{"compound": "Ba₂O₄Sb", "space_group": "I4/mmm", "system": "121Sb Mössbauer spectroscopy", "method": "r2SCAN", "isomer shift against InSb (Sb) [mm/s]": -2.80, "quadrupole coupling (Sb) [mm/s]": 2.88, "field gradient Vzz (Sb) [×10²¹ V/m²]": -6.57, "field gradient's asymmetry (Sb)": 0.00}
{"compound": "O₂Sb₂Se", "space_group": "I4/mmm", "system": "121Sb Mössbauer spectroscopy", "method": "r2SCAN", "isomer shift against InSb (Sb) [mm/s]": -8.36, "quadrupole coupling (Sb) [mm/s]": 3.65, "field gradient Vzz (Sb) [×10²¹ V/m²]": -8.34, "field gradient's asymmetry (Sb)": 0.00}
{"compound": "BaNiSb", "space_group": "P2₁3", "system": "121Sb Mössbauer spectroscopy", "method": "r2SCAN+rVV10", "isomer shift against InSb (Sb) [mm/s]": 1.59, "quadrupole coupling (Sb) [mm/s]": -1.56, "field gradient Vzz (Sb) [×10²¹ V/m²]": 3.55, "field gradient's asymmetry (Sb)": 0.00}
{"compound": "FrSbO3", "space_group": "R-3", "system": "121Sb Mössbauer spectrum", "method": "r2SCAN+rVV10", "isomer shift against InSb (Sb) [mm/s]": 7.77, "quadrupole coupling (Sb) [mm/s]": -0.87, "field gradient Vzz (Sb) [×10²¹ V/m²]": 1.98, "field gradient's asymmetry (Sb)": 0.00}
{"compound": "Dy₃O₃Sb", "space_group": "C2/m", "system": "121Sb Mössbauer spectroscopy", "method": "r2SCAN", "isomer shift against InSb (Sb) [mm/s]": 1.46, "quadrupole coupling (Sb) [mm/s]": -1.68, "field gradient Vzz (Sb) [×10²¹ V/m²]": 3.83, "field gradient's asymmetry (Sb)": 0.33}
{"compound": "C₁₂H₁₂I₃N₂Sb", "space_group": "P1̄", "system": "121Sb Mössbauer spectroscopy", "method": "r2SCAN+rVV10", "isomer shift against InSb (Sb) [mm/s]": -8.56, "quadrupole coupling (Sb) [mm/s]": -7.98, "field gradient Vzz (Sb) [×10²¹ V/m²]": 18.2, "field gradient's asymmetry (Sb)": 0.34}
{"compound": "YMo2SbO9", "space_group": "C2/c", "system": "121Sb Mössbauer spectrum", "method": "r2SCAN", "isomer shift against InSb (Sb) [mm/s]": -3.77, "quadrupole coupling (Sb) [mm/s]": 17.49, "field gradient Vzz (Sb) [×10²¹ V/m²]": -39.9, "field gradient's asymmetry (Sb)": 0.05}
{"compound": "Sb₃Ti₄", "space_group": "I4̄3d", "system": "121Sb Mössbauer spectroscopy", "method": "r2SCAN", "isomer shift against InSb (Sb) [mm/s]": 1.82, "quadrupole coupling (Sb) [mm/s]": -0.85, "field gradient Vzz (Sb) [×10²¹ V/m²]": 1.95, "field gradient's asymmetry (Sb)": 0.00}
{"compound": "GaNSbY₄", "space_group": "Cmcm", "system": "121Sb Mössbauer spectroscopy", "method": "r2SCAN", "isomer shift against InSb (Sb) [mm/s]": 1.82, "quadrupole coupling (Sb) [mm/s]": 3.22, "field gradient Vzz (Sb) [×10²¹ V/m²]": -7.35, "field gradient's asymmetry (Sb)": 0.29}
{"compound": "GaSbZr₂", "space_group": "P2₁/m", "system": "121Sb Mössbauer spectroscopy", "method": "r2SCAN", "isomer shift against InSb (Sb) [mm/s]": 2.07, "quadrupole coupling (Sb) [mm/s]": 3.65, "field gradient Vzz (Sb) [×10²¹ V/m²]": -8.32, "field gradient's asymmetry (Sb)": 0.42}
{"compound": "FSbSe₂Sr", "space_group": "P4/nmm", "system": "121Sb Mössbauer spectroscopy", "method": "r2SCAN+rVV10", "isomer shift against InSb (Sb) [mm/s]": -5.65, "quadrupole coupling (Sb) [mm/s]": 7.41, "field gradient Vzz (Sb) [×10²¹ V/m²]": -16.9, "field gradient's asymmetry (Sb)": 0.00}
{"compound": "Ba₃O₆RbSb", "space_group": "R3̄c", "system": "121Sb Mössbauer spectroscopy", "method": "r2SCAN", "isomer shift against InSb (Sb) [mm/s]": 7.14, "quadrupole coupling (Sb) [mm/s]": -0.25, "field gradient Vzz (Sb) [×10²¹ V/m²]": 0.57, "field gradient's asymmetry (Sb)": 0.00}